SevenNet-l3i5 (machine-learned potential) gives tetragonal Ce₂Ni₄InSi₃ (space group P4̄m2) an incompressibility of 128 GPa.